Task: estimate the rev-vdW-DF2 result for the loss of one H atom from adsorbed CH₃OH to the Mo(110) surface, leaving CH₂OH* and H*, at a fluorine precoverage of 10.7 atoms per nm² (slab cell with a surface area of 1.12 nm²) (remark: this method missed its lab check on clean surfaces' barriers; the layer has a lower arrangement that the search missed; the barrier may be too high, as the path starts above the reactants' lowest state; counts from the reactant's rearranged layer; the top may be too high, as its layer is in a higher form than the reactant's; any barrier to entering the layer is left out).
Answer: saddle-point energy with respect to the gaseous reactant 0.13 eV

Q: What does RPBE//rev-vdW-DF2 give for the loss of one O atom from adsorbed RuO₃ to the Ru(0001) surface, leaving RuO₂* and O*, at a carbon precoverage of 3.9 atoms per nm² (slab cell with a surface area of 1.02 nm²) (remark: the search may have missed a lower arrangement of the layer; any barrier to entering the layer is left out; the top lies below the separated reactants or products)?
A: The saddle-point energy with respect to the gaseous reactant is -2.49 eV.